We ran r²SCAN on orthorhombic Zn2PdCa2(1 0 1) in Immm (half a layer of Zn termination above Ca) and found that its E_vac − E_F is 3.33 eV.
We ran r²SCAN on orthorhombic InCo2Y2(0 0 1) in Cmmm (half a layer of Y termination above Co2In) and found that its E_vac − E_F is 3.11 eV.
We ran r²SCAN on monoclinic Al14Ca13(1 1 0) in C2/m (half a layer of CaAl2 termination above Ca) and found that its E_vac − E_F is 2.83 eV.
When alpha-Al2BaGe2(0 0 1) (Ba termination above Ge) is calculated with r²SCAN, the E_vac − E_F is 2.91 eV.
We ran r²SCAN on the (111) surface of TiIr in Pm-3m (ending in Ti over Ir) and found that its E_vac − E_F is 2.78 eV.
We ran r²SCAN on β-V2O5P(1 1 0) in I41/amd (half a layer of V2O4 termination above OP, V2O4 and OP) and found that its E_vac − E_F is 4.42 eV.
We ran r²SCAN on the (110) surface of Ta2FeB2 in P4/mbm (ending in B over Ta2B2) and found that its E_vac − E_F is 4.92 eV.
When tetragonal Pt2CoCr(1 0 0) in P4/mmm (CrPt termination above CoPt) is calculated with r²SCAN, the E_vac − E_F is 4.80 eV.
When the (131) surface of GdNiGe3 in Cmmm (ending in NiGe3 over 2 Gd) is calculated with r²SCAN, the E_vac − E_F is 4.02 eV.
When tetragonal pentatantalum trisilicide(1 1 2) (Ta termination above 4 Si) is calculated with r²SCAN, the E_vac − E_F is 4.45 eV.
We ran r²SCAN on orthorhombic Ga4Pt2MgSc(1 0 0) in Amm2 (half a layer of Ga termination above Ga and ScPt) and found that its E_vac − E_F is 4.38 eV.
When cubic GaRhRuTi(1 1 1) in F-43m (half a layer of Rh termination above Ga) is calculated with r²SCAN, the E_vac − E_F is 4.75 eV.
When tetragonal Pd2EuSb2(1 0 0) in P4/nmm (Pd2EuSb2 termination above Pd2EuSb2) is calculated with r²SCAN, the E_vac − E_F is 4.15 eV.
We ran r²SCAN on the (110) surface of YIrO5 in C2/c (ending in O over O and O) and found that its E_vac − E_F is 6.68 eV.
We ran r²SCAN on the (11-20) surface of Co2Sn3Te3 in R-3 (ending in 2 Sn over 2 Te) and found that its E_vac − E_F is 4.64 eV.
When trigonal Ni2ZrLaGe2(0001) in P-3m1 (Ge termination above Ni) is calculated with r²SCAN, the E_vac − E_F is 4.96 eV.
When rhombohedral BiCa3O6(11-20) in R-3 (O termination above Ca) is calculated with r²SCAN, the E_vac − E_F is 5.49 eV.
We ran r²SCAN on tetragonal CuZrSiAs(0 0 1) in P4/nmm (2 Cu termination above As) and found that its E_vac − E_F is 4.92 eV.
We ran r²SCAN on the (0001) surface of Y3Mg3RhCuZn in P-6 (ending in Y3Cu over Mg3RhZn) and found that its E_vac − E_F is 3.13 eV.
We ran r²SCAN on orthorhombic Al4Ba7Ge9(0 1 0) in Fmm2 (half a layer of Ba termination above Ge) and found that its E_vac − E_F is 2.45 eV.
We ran r²SCAN on tetragonal Sn3Rh4YSr2(1 0 1) in P-4m2 (half a layer of Sr termination above Sr and RhSn) and found that its E_vac − E_F is 2.51 eV.
When tetragonal Au2YSi2(0 0 1) in I4/mmm (half a layer of Au termination above Si) is calculated with r²SCAN, the E_vac − E_F is 4.36 eV.
We ran r²SCAN on monoclinic RhY3Si3(0 1 0) in C2/m (RhY3Si3 termination above RhY3Si3) and found that its E_vac − E_F is 3.75 eV.
When monoclinic RhY2Si2(2 0 -1) in C2/m (Y termination above YSi) is calculated with r²SCAN, the E_vac − E_F is 2.83 eV.